Computed values

With PBEsol, we obtain for the (111) surface of diamond cubic Si in Fd-3m (9.5 Å film, hydrogen-capped) an ionisation energy of 4.8 eV. Calculations on Li2NbO6Ta in R3 with PBE yield a ρ_calc of 5.879 g/cm³, a mean nearest-neighbour distance of 1.940 angstrom, a cell parameter a of 5.187 angstrom, a unit-cell edge length c of 13.96 angstrom, a mean separation ⟨d⟩ between niobium and its 3 closest neighbors of 1.903 angstrom and a mean separation ⟨d⟩ between tantalum and its 3 closest neighbors of 1.913 angstrom. Calculations on the (010) surface of PtCu2 in P21/m (6.7 Å film) with r2SCAN yield a DOS within ~0.2 eV of E_F of 0.458 states/eV per atom. With PBE, we obtain for NiPtSn2 in Pnnm a formation energy from the elements of -0.4 eV/atom.